NaLiH6PtO6 in P3, trigonal by r²SCAN (remark: doubtful: it includes the strain energy of another functional's geometry) → excess enthalpy over a mechanical mixture of P-3 Li2H6PtO6 and P-3 Na2H6PtO6 10.51 meV per atom